DFT results

amorphous HfO2 with 6.7 OH/nm², reaction O-H* + InCp → O-In* + CpH (InCp = (cyclopentadienyl)indium), A = 1.19 nm², P = 10 Pa by transition-state theory on rev-vdW-DF2//r2SCAN+rVV10 (remark: this method missed its lab check on sticking probabilities; one patch of a glass that a learned potential made) → log10 of the net rate per site in s⁻¹ at 150 °C, for this reaction in the absence of competing ones 0.7, log10 of the net rate per site in s⁻¹ at 250 °C, for this reaction in the absence of competing ones 0.5, log10 of the net rate per site in s⁻¹ at 350 °C, for this reaction in the absence of competing ones 0.5, log10 of the net rate per site in s⁻¹ at 450 °C, for this reaction in the absence of competing ones 0.4
clean (110) surface of tungsten, tetrakis(tert-butoxo)hafnium adsorbed on a full inhibitor layer of butanethiol (bound by BuSH → C4H9S* + ½ H2; 6.1 per nm²), A = 1.48 nm², P = 10 Pa by transition-state theory on optB88-vdW//r2SCAN+rVV10 (remark: not checked against measurements; with estimated vibrations) → log10(equilibrium coverage) of the molecularly adsorbed species at 250 °C, as a fraction of sites and with reactions neglected -9.0
TiN(100) (clean surface), tricarbonyl(trimethylenemethane)ruthenium adsorbed on a full inhibitor layer of phenylphosphonic acid (bound by PhPO3H2 → PC6H6O3* + ½ H2; 4.5 per nm²), less one molecule per cell,, slab cell with a surface area of 1.78 nm² by transition-state theory on optB88-vdW//r2SCAN+rVV10 (remark: not checked against measurements; with estimated vibrations) → activation energy for molecular desorption from the Arrhenius equation at 250 °C 0.62 eV, log10 of the first-order rate constant for molecular desorption in s⁻¹ at 150 °C 10.1, log10 of the first-order rate constant for molecular desorption in s⁻¹ at 250 °C 11.5, log10 of the first-order rate constant for molecular desorption in s⁻¹ at 350 °C 12.5
methylated amorphous SiO2 (a model of SiOCH), with 2.8 Si-CH3 and 1.4 OH per nm², reaction O-H* + Al(iBu)3 → O-Al(iBu)2* + isobutane (Al(iBu)3 = triisobutylaluminium) at a full inhibitor layer of (dimethylamino)trimethylsilane (bound by SiMe3(NMe2) + H* → SiC3H9* + C2H7N; 0.7 per nm²), 1.45 nm² cell by r2SCAN+rVV10 (remark: one patch of a glass that a learned potential made; the slab may have a lower form) → Bader charge of the reacting O atom at the transition state -1.59 e, Bader charge of the reacting H atom at the transition state 0.52 e, Bader charge of the reacting Al atom at the transition state 2.39 e, Bader charge of the reacting C atom at the transition state -0.66 e
clean (0001) surface of ruthenium, reaction Ru(EtCp)2 → C14H17Ru* + H* (by C-H scission; Ru(EtCp)2 = bis(ethylcyclopentadienyl)ruthenium) at a full inhibitor layer of (3-aminopropyl)triethoxysilane (bound by APTES → SiC9H22NO3* + ½ H2; 1.3 per nm²), A = 1.57 nm², P = 10 Pa by transition-state theory on r2SCAN+rVV10 (remark: not checked against measurements; the inhibitors move aside, over an unknown barrier; with estimated vibrations) → Arrhenius activation energy of the reaction from the adsorbed state at 250 °C 0.43 eV, log10 of the pre-exponential factor for the reaction from the adsorbed state in s⁻¹ at 250 °C 12.8, base-10 logarithm of the unimolecular rate constant from the adsorbed state in s⁻¹ at 250 °C 8.7, log10 of the reverse rate constant in s⁻¹ at 250 °C 4.3, log10 of the reactive sticking probability at 250 °C -1.2